Computed values

compound & symmetry & method & remark & formation energy [eV atom⁻¹] & lab value \\
\hline
monoclinic RbFePBr & Cc, monoclinic & LDA & doubtful: it includes the strain energy of another functional's geometry & -0.61 & - \\
tetragonal Cd$_6$RuPtC$_2$ & P4/mmm, tetragonal & MACE-MPA-0 (machine-learned potential) & - & 0.92 & - \\
rhombohedral Mg$_2$TiGeSe$_6$ & R3, rhombohedral & PBE & - & -0.78 & - \\
NaLiSi2 & Imm2 & SCAN & doubtful: it includes the strain energy of another functional's geometry & 0.28 & - \\
orthorhombic Ge$_3$TiO$_8$ & Cmmm, orthorhombic & RPBE & - & -1.29 & - \\
tetragonal ordered CdSe$_{0.8}$Te$_{0.2}$ & I$\bar{4}$m2, tetragonal & optB88-vdW & - & -0.60 & - \\
diopside (CaMgSi$_2$O$_6$) & - & r²SCAN & - & -3.19 & formation enthalpy = -3202.4 kJ/mol (298 K) \\
tetragonal CoIrAl$_2$ & P4/mmm, tetragonal & optB86b-vdW & doubtful: it includes the strain energy of another functional's geometry & -0.78 & - \\
hexagonal Ta$_3$C$_2$ & P6$_3$/mmc, hexagonal & PBEsol & - & -0.39 & - \\
tetragonal NiZrP$_2$ & P4/nmm, tetragonal & PBE & - & -0.98 & - \\
hexagonal Ru$_6$PtNi & P$\bar{6}$m2, hexagonal & PBEsol & - & 0.08 & - \\
monoclinic ordered Ta$_{0.5}$Nb$_{1.5}$CN & Pm, monoclinic & r²SCAN & - & -0.85 & - \\
monoclinic Cu$_7$Ga & P2/m, monoclinic & PET-OMAD-S (machine-learned potential) & - & -0.04 & - \\
orthorhombic SnHf$_3$O$_8$ & Immm, orthorhombic & PBEsol & - & -3.15 & - \\
NiCo2Al2 & P3m1 & PBE & doubtful & -0.23 & - \\
trigonal TiSiC$_2$ & P3m1, trigonal & PBEsol & - & -0.12 & - \\
trigonal MgGe$_2$Br$_6$ & P$\bar{3}$m1, trigonal & rSCAN & doubtful: it includes the strain energy of another functional's geometry & -1.05 & - \\
tetragonal TiVNi$_2$Al & P4$_2$/mnm, tetragonal & PBE & - & -0.37 & - \\
TiPtSi2 & P4/mmm & PBE & - & -0.57 & - \\
tetragonal Ba$_4$Fe$_2$CuBi$_8$ & I$\bar{4}$2m, tetragonal & PBE & - & -0.36 & - \\
trigonal Ga$_2$AlSbAs$_2$ & P3m1, trigonal & PET-OMAD-S (machine-learned potential) & - & -0.22 & - \\
Ca2TiSnO6 & Pmm2 & r²SCAN & - & -2.90 & - \\
orthorhombic ordered Hf$_{2.5}$Zr$_{2.5}$Pt$_3$ & Amm2, orthorhombic & r²SCAN & - & -0.93 & - \\
AuCu3-type MgPd$_3$ & - & r²SCAN & - & -0.47 & - \\